First-principles data

Q: What does DFT-r2SCAN give for RaSn [Cmcm]?
A: The shear modulus G is 16 GPa and the modulus of elasticity is 39 GPa.

Task: estimate the DFT-r2SCAN result for Ni7GaAs2 [I4/mmm].
Answer: shear modulus G 69 GPa and modulus of elasticity 184 GPa

Q: What does DFT-r2SCAN give for titanium sesquisulfide [C2/m]?
A: The shear modulus G is 62 GPa and the modulus of elasticity is 149 GPa.

Q: What does DFT-r2SCAN give for KCo2Se3 [P2_1/m]?
A: The shear modulus G is 19 GPa and the modulus of elasticity is 47 GPa.

Q: What does DFT-r2SCAN give for TiTaMo [C2/m]?
A: The shear modulus G is 73 GPa and the modulus of elasticity is 195 GPa.

Q: What does DFT-r2SCAN give for CeY4S7 [Cm]?
A: The shear modulus G is 38.1 GPa and the modulus of elasticity is 98 GPa.

Q: What does DFT-r2SCAN give for GeSiO4 [C222_1]?
A: The shear modulus G is 33 GPa and the modulus of elasticity is 63 GPa.

Q: What does DFT-PBEsol give for PbCu2TeS2 [Cmc2_1]?
A: The shear modulus G is 7 GPa and the modulus of elasticity is 20 GPa.

Task: estimate the r2SCAN+rVV10 result for hexagonal La2O3 [P-3m1].
Answer: shear modulus G 46 GPa and modulus of elasticity 122 GPa

Q: What does DFT-r2SCAN give for orthorhombic TiNiSi?
A: The shear modulus G is 115 GPa and the modulus of elasticity is 286 GPa.

Task: estimate the r2SCAN+U result for FeTi2O5 [Cmcm].
Answer: shear modulus G 66 GPa and modulus of elasticity 177 GPa

Q: What does DFT-r2SCAN give for Ta2TeS2 [P2_1/m]?
A: The shear modulus G is 41 GPa and the modulus of elasticity is 105 GPa.

Task: estimate the r2SCAN+rVV10 result for La3PN5 [I4/mcm].
Answer: shear modulus G 61 GPa and modulus of elasticity 160 GPa

Q: What does DFT-r2SCAN give for Hf3MoN4 [Pm-3m]?
A: The shear modulus G is 147 GPa and the modulus of elasticity is 376 GPa.

Q: What does DFT-r2SCAN give for Sc6Co2Sn [Immm]?
A: The shear modulus G is 43 GPa and the modulus of elasticity is 108 GPa.

Task: estimate the DFT-r2SCAN result for V2PtN [P6_3/mmc].
Answer: shear modulus G 116 GPa and modulus of elasticity 299 GPa

Task: estimate the DFT-r2SCAN result for orthorhombic iridium monosilicide.
Answer: shear modulus G 96 GPa and modulus of elasticity 252 GPa

Task: estimate the DFT-r2SCAN result for Ti2NbMo2 [R-3m].
Answer: shear modulus G 57 GPa and modulus of elasticity 156 GPa

Task: estimate the DFT-r2SCAN result for calcium metavanadate [C2/m].
Answer: shear modulus G 43 GPa and modulus of elasticity 104 GPa

Task: estimate the r2SCAN+U result for Li5Cu6(P2O7)4 [P-1].
Answer: shear modulus G 44 GPa and modulus of elasticity 112 GPa

Task: estimate the DFT-r2SCAN result for HfTi3C2 [P-3m1].
Answer: shear modulus G 51 GPa and modulus of elasticity 137 GPa

Q: What does r2SCAN+rVV10 give for BaCdS2 [Pnma]?
A: The shear modulus G is 23 GPa and the modulus of elasticity is 60 GPa.

Q: What does DFT-r2SCAN give for Ni3InSn2 [P6/mmm]?
A: The shear modulus G is 59 GPa and the modulus of elasticity is 153 GPa.

Task: estimate the r2SCAN+rVV10 result for NaGeSbTe3 [P3m1].
Answer: shear modulus G 23 GPa and modulus of elasticity 58 GPa